DFT results

iron cobalt silicide Fe₃Co₄Si [I4/mmm] by PET-OMat-S (machine-learned potential) (remark: without LO-TO splitting) => highest-frequency Γ mode without LO–TO splitting 320 1/cm
intermetallic Ti₃NbRu₃Co [P4mm] by MACE-MPA-0 (machine-learned potential) (remark: without LO-TO splitting) => highest-frequency Γ mode without LO–TO splitting 325 1/cm
intermetallic Ti₂Pd₅Cu [I4/mmm] by MACE-MPA-0 (machine-learned potential) (remark: without LO-TO splitting) => highest-frequency Γ mode without LO–TO splitting 250 1/cm
SrTlO6Br [P312] by LDA (remark: without LO-TO splitting) => highest-frequency Γ mode without LO–TO splitting 649 1/cm
lead cadmium selenide Pb₄CdSe₅ [I4/mmm] by GGA-PBEsol (remark: without LO-TO splitting) => highest-frequency Γ mode without LO–TO splitting 169 1/cm
Li2SiWO6 [R3] by PET-OMat-S (machine-learned potential) (remark: without LO-TO splitting) => highest-frequency Γ mode without LO–TO splitting 791 1/cm
gallium aluminum arsenide Ga₂AlAs₃ [I4̄m2], (001) biaxial strain, ε = -2.4% by r²SCAN (remark: without LO-TO splitting) => highest-frequency Γ mode without LO–TO splitting 397 1/cm
Mg2Sc2Au [I4/mmm] by GGA-PBEsol (remark: without LO-TO splitting) => highest-frequency Γ mode without LO–TO splitting 259 1/cm
yttrium gold tin sulfide YAuSn₂S₄ [P2/m] by SevenNet-l3i5 (machine-learned potential) (remark: without LO-TO splitting) => highest-frequency Γ mode without LO–TO splitting 261 1/cm
Mg6SnSiNF [F-43m] by HSE06 (remark: without LO-TO splitting) => highest-frequency Γ mode without LO–TO splitting 547 1/cm
Ta5MoCo4 [P4/mmm] by EAM (force field) (remark: without LO-TO splitting) => highest-frequency Γ mode without LO–TO splitting 224 1/cm
Ta2Cu2C [R-3m] by SevenNet-l3i5 (machine-learned potential) (remark: without LO-TO splitting) => highest-frequency Γ mode without LO–TO splitting 595 1/cm
hexagonal close-packed Ni by GGA-PBEsol (remark: without LO-TO splitting) => highest-frequency Γ mode without LO–TO splitting 305 1/cm
titanium indium nitride Ti₇InN₂ [Fm3̄m] by GGA-PBEsol (remark: without LO-TO splitting) => highest-frequency Γ mode without LO–TO splitting 616 1/cm
C₂₀H₁₈ [C2] by r2SCAN+D3(BJ) (remark: without LO-TO splitting) => highest-frequency Γ mode without LO–TO splitting 3188 1/cm
Rb2K2CdP2 [R-3m] by BEEF-vdW (remark: without LO-TO splitting) => highest-frequency Γ mode without LO–TO splitting 315 1/cm